Formula, Space group, Case, Theory, Remark, Result
WS2, P-6m2, -, r2SCAN+rVV10, -, "calculated Eg (1L) 1.97 eV; calculated Eg (monolayer, with SOC) 1.71 eV"
Cu2ZnSiSe2S2 (100), C2, "top layer half a layer of Cu, then SeS, from the bulk band edges", HSE06, -, electron affinity (EA) 3.2 eV
TaRhSn (110), F-43m, "top layer TaRhSn, then TaRhSn, from the bulk band edges", HSE06, -, electron affinity (EA) 3.4 eV
orthorhombic dicalcium stannide, -, "In at the Sn position (In_Sn), in the growth that favours it most", r2SCAN with HSE06 band edges, -, formation energy (EF = Eg/2) 0.09 eV
TaMoO4, Cmmm, "(111) surface, ending in 2 O over TaMo", r2SCAN+U, -, sphere-integrated magnetic moment of the topmost molybdenum atoms 1.62 μB
Ti5GaSb2, I4/mcm, "(101) surface, ending in Ti over Sb", r²SCAN, -, "shift of the outer Ti atoms toward the vacuum, relative to the slab midplane -0.30 Å"
YCo3O6, C2/m, "vanadium at the Co position, site 4h at 0 0.17 0.5", r2SCAN with HSE06 band edges, -, zero-phonon line (ZPL) for hole capture at q = 0 2.36 eV; E_rel (h⁺ capture at q = 0) 0.46 eV; avg. phonon energy (h⁺ capture at q = 0) 56 meV; lower bound on the electron–phonon coupling strength (Huang–Rhys S) for hole capture at defect charge 0 8.2; classical barrier for nonradiative hole capture in charge state 0 1.99 eV; luminescence band maximum for radiative capture of a hole by the defect with charge 0 1.91 eV
CaBi4O9, P2/c, -, r2SCAN with HSE06 band edges, -, p-type doping limit above the VBM 1.05 eV
SiO2, -, "V migration by the interstitial mechanism, α-quartz, charge +2, unpaired electrons: 3", CCSD(T) embedded in RPA+, this method missed its lab check, diffusion barrier along [0 0 1] 0.44 eV
dicobalt germanide, Pnma, "neutral Ge vacancy defect (Vac_Ge), Ge-rich", r²SCAN, ends as Co on Ge's site beside a vacancy of Co, defect formation energy 0.9 eV
magnesium sulfate, Cmcm, "C at the O position (C_O), site 8f at 0 0.25 0.06", r2SCAN with HSE06 band edges, -, free-to-bound emission linewidth at room temperature (electron capture in charge state +1) 0.89 eV
baddeleyite-type hafnium oxide, -, Si at the Hf position neighboring Sc at the Hf position (Si_Hf–Sc_Hf), PBE0, some electrons of Sc_Hf–Si_Hf(-3) may be the host's own; some electrons of Si_Hf(-2) may be the host's own, "binding energy Eb (Sc_Hf′ + Si_Hf′′ → (Sc_Hf-Si_Hf)′′′, energy cost of separating the pair) -0.16 eV"
GeSbTe3 (10-14), R-3, "top layer Te, then Ge", r2SCAN+rVV10, -, "shift of the outer Te atoms toward the vacuum, relative to the slab midplane -0.26 Å"
Bi3InO6, R-3, "Bi on In's site, site 3b at 0 0 0.5, in the growth that favours it most", r2SCAN with HSE06 band edges, further charges may be stable, energy of formation for net charge 0 with the electron chemical potential at the VBM 0.07 eV
cadmium silicon phosphide chalcopyrite, -, "Cd vacancy (Vac_Cd) diffusion, ion charge: 2, path: the easiest", r2SCAN on a learned potential's paths, -, diffusion barrier 0.77 eV
NdCoC2 (001), Cc, "top layer half a layer of Nd, then Co and, on the other side, top layer half a layer of Nd, then C", r²SCAN, -, mean specific surface energy 2.32 J m⁻²; mean direction-averaged surface stress (tensile positive) -0.1 N/m